Calculated properties

reaction Ru(acac)3* → Ru(CH3C(O)CHC(CH2)O)(acac)2* + H* on Ru(0001) precovered with 3.8 NH per nm², 1.59 nm² cell, acac: acetylacetonate
functional: harmonic transition-state theory on optB88-vdW//rev-vdW-DF2
remark: the same calculation in rev-vdW-DF2 missed its lab check on clean surfaces' barriers; any barrier to entering the layer is left out; may be too fast, as any rise to the separated fragments isn't counted
log10 of the reactive sticking probability at 300 °C, assuming no blocking by the layer: 0.0

the reaction Mo(PhEt)2* → Mo(PhEt)* + PhEt* on Mo(110) precovered with 4.6 H per nm², 1.75 nm² cell, PhEt: ethylbenzene
functional: harmonic transition-state theory on optB88-vdW//rev-vdW-DF2
remark: the same calculation in rev-vdW-DF2 missed its lab check on clean surfaces' barriers; the path may rise further; any barrier to entering the layer is left out; only an estimate, as no saddle converged; may be too fast, as any rise to the separated fragments isn't counted
log10 of the reactive sticking probability at 300 °C, assuming no blocking by the layer: 0.0

reaction Rh(acac)(cod)* → Rh(CH3C(O)CHC(CH2)O)(cod)* + H* on Rh(111) precovered with 10.2 H per nm², 1.57 nm² cell, acac: acetylacetonate, cod: 1,5-cyclooctadiene
functional: harmonic transition-state theory on rev-vdW-DF2
remark: this method missed its lab check on clean surfaces' barriers; any barrier to entering the layer is left out; may be too fast, as any rise to the separated fragments isn't counted
log10 of the reactive sticking probability at 300 °C, assuming no blocking by the layer: 0.0